With r²SCAN, we obtain for CsHoK2O8P2 [P-3m1] a per-axis rms displacement of Cs atoms from equilibrium at 0 K of 0.046 Å, a per-axis rms displacement of K atoms from equilibrium at 0 K of 0.062 Å, a per-axis rms displacement of Ho atoms from equilibrium at 0 K of 0.031 Å, a per-axis rms displacement of P atoms from equilibrium at 0 K of 0.041 Å and a per-axis rms displacement of O atoms from equilibrium at 0 K of 0.068 Å.
Calculations on Mn2O7Pt2 [Fd-3m] with r2SCAN+U yield a per-axis rms displacement of Mn atoms from equilibrium at 0 K of 0.043 Å, a per-axis rms displacement of Pt atoms from equilibrium at 0 K of 0.024 Å and a per-axis rms displacement of O atoms from equilibrium at 0 K of 0.054 Å.